DFT results

According to r2SCAN, a neutral Te vacancy (next to 1 La and 5 Y) in LaY3Te4 (space group Cmmm) (48-atom cell, from the pure elements) has an E_form of 3.56 eV.
According to HSE06, a gold atom occupying a magnesium lattice site (site 2 of 2) in Mg₄NiZn (space group Fmmm) (1 of 16 replaced) has a density of states N(E) averaged over approximately EF ± 0.4 eV of 0.330 states/eV per atom.
According to PBEsol, an arsenic atom occupying a sulfur lattice site (site 2 of 2) in Na₃BS₃ (space group C2/c) (1 of 12 replaced) has a M_tot per cell of 1 μ_B and a maximum local spin moment of 0.226 μ_B.
According to HSE06+D3(BJ), a sheet of Pt3TiTeSe7 (space group Cm) (2 layers) has a calculated lowest direct bandgap of 1.138 eV.
According to PBEsol, the (010) surface of ScPb2BiO6 (space group P21/c) (8.8 Å film) has a calculated energy gap of 0.72 eV.
At the r2SCAN level, a neutral aluminum antisite on the ruthenium site in TiRuNiAl (space group F4̄3m) (32-site supercell) shows an average displacement of first-nearest-neighbor atoms away from the defect site of 0.050 Å and a maximum change in position of a host atom of 0.056 Å.
According to r2SCAN, the CaAuIn (1 0 0) surface (space group Pnma) (10.9 Å thin film) has a surface energy σ of 0.90 J/m².
According to PBEsol, Y₂NiZn (space group P4/mmm) (remark: without LO-TO splitting) has a highest phonon wavenumber at q = 0 (without LO–TO splitting) of 178 cm⁻¹.
At the BEEF-vdW level, the WPt₅Cu₄ (1 1 0) surface (space group P4/mmm) (7.8 Å thin film) (remark: doubtful: it includes the strain energy of another functional's geometry) shows a surface energy σ of 1.90 J/m².
According to HSE06, W substituting for Mo (next to 2 Mo and 6 Ta) in TaMo2 (space group P-3m1) (1 in 24) has a substitution energy of 0.17 eV.
At the PBEsol+DMFT level, an iron atom occupying a cobalt lattice site in TiCo (space group Pm3̄m) (1 of 16 replaced) shows a largest persistent d-electron local moment in the paramagnet of 0.498 μ_B and an instantaneous d-shell moment (maximum over sites) of 1.704 μ_B.
According to r²SCAN+rVV10, the AgCu₂Al (1 0 0) surface (space group Pmmn) (6.4 Å thin film) (remark: doubtful) has a density of states N(E) averaged over approximately EF ± 0.2 eV of 0.421 states/eV per atom.
At the HISS level, a nickel atom occupying an aluminum lattice site (5-fold site) in La₂CuGa₄Al₃ (space group C222) (1 of 9 replaced) shows a density of states N(E) averaged over approximately EF ± 0.4 eV of 0.224 states/eV per atom.
According to PBEsol, a neutral Au vacancy in CrAu2 (space group I4/mmm) (24-atom cell, Au-rich) has an E_form of 1.36 eV.
According to PBEsol, the La₃FeC₃ (0 1 0) surface (space group Cmcm) (10.6 Å thin film) has a calculated energy gap of 0.00 eV.
At the MACE-MPA-0 (machine-learned potential) level, the Sr₂LuBiO₆ (0 1 0) surface (space group P2₁/c) (5.9 Å thin film) shows a surface energy σ of 1.01 J/m².
At the PBEsol level, a silicon atom occupying an aluminum lattice site in Zn₇Al (space group Fm3̄m) (1 of 4 replaced) shows a density of states N(E) averaged over approximately EF ± 0.4 eV of 0.308 states/eV per atom.
According to r²SCAN+D3(BJ), NbMo₂S₂Se₄ (space group Cm) has an a-axis lattice constant of 12.73 Å, a unit-cell parameter b of 3.319 Å, a length of lattice vector c of 9.869 Å, a crystallographic density Dx of 6.134 g/cm³, a nearest-neighbor distance averaged over all atoms of 2.476 Å and a lattice parameter β (conventional cell) of 120.3 deg.
According to r2SCAN, Ta2SiGe3 (space group Amm2) has a heat of formation of -0.19 eV atom⁻¹.
At the PBEsol+DMFT level, a calcium atom occupying a sodium lattice site in NaLaNiWO₆ (space group P2₁/m) (1 of 4 replaced) shows a largest persistent d-electron local moment in the paramagnet of 1.859 μ_B and an instantaneous d-shell moment (maximum over sites) of 1.906 μ_B.
At the PET-OMAD-S (machine-learned potential) level, Ba₂AgB₂S₆ (space group C2/m) shows a mean atomic volume of 22.3 Å3/atom.
At the PBEsol level, the Rb₄GaI₅ (1 0 0) surface (space group I4) (11.2 Å thin film) shows an ionisation energy of 4.88 eV.
According to vdW-DF3-opt2, Rh₈Ni (space group I4/mmm) has a density of states N(E) averaged over approximately EF ± 0.2 eV of 1.574 states/eV per atom.
At the PBEsol+D3(BJ) level, the BeZn₃SeTe₃ (0 1 0) surface (space group Cm) (10.3 Å thin film) shows an ionisation energy of 5.35 eV.
According to r2SCAN, Mn4NiAuN2 (space group P-6m2) has a density of states N(E) averaged over approximately EF ± 0.2 eV of 0.534 states/eV per atom, a spin polarization near EF of -14.68 % and a maximum local spin moment of 3.060 μ_B.
According to MACE-MPA-0 (machine-learned potential), Sb substituting for S in CsHS (space group I4/m) (1 in 8) has a substitution energy of 2.45 eV.
At the r2SCAN level, Pb substituting for Tl in TlGeI3 (space group Pnma) (1 in 8) shows a substitution energy of 1.62 eV.
At the r2SCAN level, La₄AgAu₃Si₄ (space group Imm2) shows a crystallographic density Dx of 8.062 g/cm³, a nearest-neighbor distance averaged over all atoms of 2.779 Å, an a-axis lattice constant of 4.398 Å, a unit-cell parameter b of 16.82 Å, a length of lattice vector c of 7.610 Å and a mean nearest-neighbour (NN) distance of gold for a coordination number of 3 of 2.534 Å.
At the PBEsol level, a (11-20) film of TiMoC (about 8 Å thick, with Hf for the outermost Ti) shows a nearest-neighbor distance averaged over all atoms of 2.056 Å, a thickness t measured between outermost atomic centres of 6.451 Å and a distance from a substituted site to the nearest host atom in the film of 2.134 Å.
According to PET-MAD-S 1.6 (machine-learned potential), Ba₂Sc₂Au₂TeSe₅ (space group Pm) has a heat of formation of -1.56 eV atom⁻¹.
At the PBEsol level, the (010) surface of SrAu3Sn3 (space group Pmmn) (11.2 Å film) shows a work function φ of 4.02 eV.
According to PBEsol, a mercury atom occupying an indium lattice site (site 4 of 4) in Ca₂LaIn₉ (space group P4/mmm) (1 of 18 replaced) has a density of states N(E) averaged over approximately EF ± 0.4 eV of 0.495 states/eV per atom.